Simulation summary

uncovered TiN(100) compared with amorphous SiO2 having an OH density of 4.1 nm⁻², initial uptake of dicarbonyl(methylcyclopentadienyl)(nitrosyl)molybdenum after the inhibitor butanethiol (100 Pa; a layer with a one-molecule gap in each cell wherever it stays), precursor at 10 Pa by transition-state theory on rev-vdW-DF2//r2SCAN+rVV10 (no better than guessing on published processes) (remark: this method missed its lab check on sticking probabilities; first steps on ideal surfaces, not a film's selectivity; one patch of a glass that a learned potential made; the slab has a lower form; this approach missed its lab check on selectivity; uptake on TiN(100) is rough) → log₁₀ of the uptake-rate ratio of TiN(100) to SiO2 at 150 °C -13.9